Q: What does PBEsol+DMFT give for a two-dimensional structure of CrPS3Te [C2/m, No. 12] (thickness 1 layer)?
A: The largest long-lived d-shell local moment in the paramagnetic state is 3.174 μB and the max. instantaneous d moment is 3.387 μB.

Q: What does r2SCAN+SOC give for a substitutional vanadium impurity at the titanium site (next to 3 Al, 12 Mn and 1 Ti) in Ti3Mn8Al [P3m1, No. 156] (site fraction 1/9) (remark: doubtful: it includes the strain energy of another functional's geometry)?
A: The substitution energy is 0.56 eV.

Task: estimate the DFT-PBEsol result for the point defect Fe_{Cr} in CrCo2Ga [Fm-3m, No. 225] (site fraction 1/8).
Answer: substitution energy -0.40 eV

Q: What does MS-B86bl give for the (10-10) surface of Ti2Ru3Ga [P-3m1] (7.4 Å film)?
A: The density of electronic states g(E) within roughly 0.2 eV on either side of the Fermi level is 0.558 states/eV per atom.